Formula; Space group; System; Theory; Smallest tungsten–tungsten separation at maximum stress between atoms that were neighbours at zero strain [Å]; Maximum W-W distance at maximum stress among pairs that are neighbors at zero strain [Å]
W; Im-3m; in shear on (110) along [1-11], other stresses relaxed; r2SCAN; 2.67; 3.43